Simulation summary

| Crystal | System | Functional | Remark | Result |
|---|---|---|---|---|
| LaF₃ (0001) | reaction La* + 3 F* + 3 Al(CH3)3(g) → La vacancy + La(CH3)3(g) + 3 AlF(CH3)2(g) at a top La atom (originally bonded to 9 F), periodic surface cell, 1.33 nm² in area | r²SCAN+rVV10 | this method missed its lab check on which materials etch | overall reaction energy per removed atom 8.37 eV |
| Pca2₁ HfO₂ with Sc on 3.12% and Ta on 3.12% of the cation sites | fully relaxed Hf₃₀ScTaO₆₄ supercell, one special quasi-random structure | DFT-PBEsol | not checked against measurements | unit-cell dimension a 5.224 Å; b 5.012 Å; c lattice parameter 5.037 Å |
| parallel two-layer stack with HfS₂ (AbC) below and PtSe₂ (BcA) above | anion positions in capital letters, lowest plane first, strained to remove the lattice mismatch | optB86b-vdW | not checked against measurements | ΔV (top vacuum − bottom vacuum) 33.9 mV; interlayer shear mode of rigid layers 12.1 1/cm; layer-breathing phonon frequency with the layers treated as rigid 27.6 1/cm |
| gas-phase reaction RuO4 + SiCl(OSiH3)3 → RuO3(OSi(OSiH3)3)Cl | second reactant: a molecular model of a chloride; surface modeled: silica | ωB97M-V//ωB97X-D3(BJ) | not checked against measurements | enthalpic barrier at 298 K from infinitely separated reactants along the singlet reaction path 126.8 kJ/mol |
| a-In-Ga-O (In:Ga = 1:1) containing an F_i defect | site where it relaxes to a fluoride ion in charge state -1, F coordinated to two In atoms at 2.26 and 2.30 Å, EF at the CBM, relative to ½F₂ | DFT-r2SCAN | a learned potential made the glass; not checked against measurements; one site in one model | charged-state formation energy (q = -1) -3.03 eV |
| a free-standing (111) film of 8 cation layers cut from polar orthorhombic (Pca21) HfO2 | polar axis c, with 1 × (F⁻ added on the positive face and O replaced by F on the negative face) per 45 Å² cell | one-shot HSE06 on r²SCAN+rVV10 orbitals and geometries | not checked against measurements | γ_surf (mean of both faces, relative to the crystal and free HF and H2O at 0 K) 0.8 J/m^2; energy with respect to the bulk monoclinic (P21/c) phase and isolated HF and H₂O molecules at 0 K 209.4 meV per cation; total energy of the corresponding bulk phase relative to the bulk m-phase (P21/c) 71.9 meV per cation; per-pair energy of placing charges on the bare film's surfaces by reaction with HF and elimination of H₂O (negative means energetically favourable) -3.750 eV; Δ(E_vac − E_VBM) relative to the bare film (bulk VBM, mean of the two faces) 0.20 eV |
| (101) surface of α-cristobalite SiO₂ with 4.9 NH₂ groups per nm² | band of the C-H stretch of CH3 bonded to N (the lower in wavenumber of 2 such; one mode per cell) at the reacting site after the step N-H* + Hf(NEtMe)4 → N-Hf(NEtMe)3* + HNEtMe, computational cell 1.6 nm² in area | r²SCAN+rVV10 | one of several forms of this termination; the product may have lower forms | d_avg of the bonds involved in the stretching mode 1.104 Å; Cartesian IFC between the bonded atoms in the bond direction 26.6 eV/Å² |
| MoSCl + Cl channel of gas-phase MoSCl₂ dissociation | - | CCSD(T)//ωB97X-D3(BJ) | not checked against measurements; some of this molecule's thresholds have a large triples correction | BDE(0 K) 4.10 eV |